DFT results

| crystal | space group | functional | remark | net magnetic moment [μB per atom] |
|---|---|---|---|---|
| IrAlSi | Amm2 | DFT-r2SCAN | - | 0.00 |
| LiHg2AlO4 | P2/c, no. 13 | DFT-PBEsol | - | 0.00 |
| La4Pd2HfTe8 | I-4, no. 82 | r²SCAN+rVV10 | - | 0.00 |
| HfTa2N2Se2 | P-3m1, no. 164 | DFT-r2SCAN | - | 0.00 |
| ordered Cd0.25Zn0.75O | P3m1, no. 156 | DFT-HSE06 | - | 0.00 |
| Li4Mo3S5 | P-1, no. 2 | DFT-r2SCAN | - | 0.00 |
| Ca2CuMoO6 | P21/c, no. 14 | r²SCAN+U | - | 0.00 |
| Ra2PO2N2H | Pnma | r²SCAN+rVV10 | - | 0.00 |
| GdAg7ZnSn3Te4Se8 | P1, no. 1 | r²SCAN+rVV10 | the magnetic order is undecided | 0.29 |
| Hf2O3Te | Pcca, no. 54 | r²SCAN+rVV10 | - | 0.00 |
| KZr3C2S2 | R-3m, no. 166 | DFT-r2SCAN | - | 0.00 |
| LiSr8Cu3(AsO4)7(SO4) | Pm, no. 6 | r²SCAN+U | the magnetic order is undecided | 0.02 |
| (COS)(CO2)8 | Cm, no. 8 | r²SCAN+D3 | - | 0.00 |
| Ag2ZnSiS4 | I-4, no. 82 | DFT-r2SCAN | - | 0.00 |
| Ca2Ir2Sn | C2/c, no. 15 | DFT-PBEsol | - | 0.00 |
| HfSe2Cl2 | C2/m | r²SCAN+rVV10 | - | 0.00 |